Simulation summary

* Cu₃SbSe₄ (I4̄2m, No. 121), Pd_Cu center (site 1 of 2), 1 out of 12: PET-OMAD-S (machine-learned potential) substitution energy 0.33 eV
* rutile-type WO₂: r2SCAN density of states within about 0.4 eV of the Fermi level 0.305 states/eV per atom, highest zone-centre vibration of the computed cell 726.7 cm⁻¹